Calculations on Ca2YAu3 in Cmmm, #65 with DFT-PBEsol yield a formation energy of -0.80 eV atom⁻¹.
Calculations on a neutral Ge vacancy in La2InGe in Amm2 (28-atom cell) with vdW-DF-C09 yield a DOS near E_F (about ±0.4 eV) of 1.025 states/eV per atom.
With DFT-PBEsol, we obtain for a neutral Se vacancy (6-fold site) in MgY3Sc3Se8 in R-3m (30-atom cell, from the pure elements) a defect formation energy of 3.87 eV.
Calculations on Ta substituting for Y (15-fold site) in Y5Si3 in P63/mcm (1 in 20) with DFT-HSE06 yield a DOS near E_F (about ±0.4 eV) of 0.446 states/eV per atom.
Calculations on Ti3IrO in Cmcm, #63 with DFT-HSE06 yield a DOS near E_F (about ±0.4 eV) of 0.454 states/eV per atom.
With mBEEF, we obtain for a neutral Ge vacancy (site 4 of 4) in Ge2Si in P21 (24-atom cell, Si-rich) (remark: doubtful: it includes the strain energy of another functional's geometry) a defect formation energy of 2.96 eV.
Calculations on a (100)-oriented LaVNiP2 surface in I-4m2, #119 (3.8 Å thick film) with r2SCAN+rVV10 (remark: doubtful: it includes the strain energy of another functional's geometry) yield a surface formation energy of 1.39 J m-2.
With r2SCAN+rVV10, we obtain for V substituting for Cu in chalcostibite CuSbS2 in Pnma (1 in 8) (remark: doubtful: it includes the strain energy of another functional's geometry) a substitutional energy of 0.15 eV.
Calculations on a (001)-oriented MoPt6Ni5 surface in Immm, #71 (11.4 Å thick film) with DFT-r2SCAN (remark: doubtful) yield a workfunction of 5.10 eV.
With SevenNet-0 (machine-learned potential), we obtain for a (100)-oriented CaNiSb2 surface in P4/nmm, #129 (10.8 Å thick film) a surface formation energy of 0.44 J m-2.
With DFT-HSE06, we obtain for a slab model of the (001) surface of MoNiB2 (~13 Å thick, indexed on the ordered crystal's axes, outermost Ni replaced by Co) a net magnetic moment μ of 0.11 μB per atom.
Calculations on V_O^{0} in CdFe2O4 in I4_1/amd, #141 (supercell of 28 atoms) with DFT-r2SCAN yield a calculated widest band gap in the vicinity of the Fermi level of 0.464 eV and a calculated energy gap between occupied and unoccupied states of 0.464 eV. Experiment gives CdFe2O4 (Fd-3m) a band gap of 2.3 eV (n-type electrode).
With DFT-PBEsol, we obtain for Ru2Rh in P3m1, #156 a DOS near E_F (about ±0.4 eV) of 0.954 states/eV per atom.
With DFT (LDA), we obtain for a sheet of TaCoTe2 in P21/c (1 layer) (remark: doubtful: it includes the strain energy of another functional's geometry) a formation energy of -0.21 eV atom⁻¹.
Calculations on V_O^{0} (site 4 of 8) in quadruple perovskite BiMn7O12 in Cm, #8 (supercell of 40 atoms) with HSEsol yield a net μ_spin per cell of 57.96 μ_B and a maximum site-projected spin moment of 4.144 μ_B.
With DFT-HSE06, we obtain for Li_i^{0} in InAl2NP2 in I-4m2, #119 (supercell of 30 atoms) a calculated widest band gap in the vicinity of the Fermi level of 0.838 eV and a calculated energy gap between occupied and unoccupied states of 0.000 eV.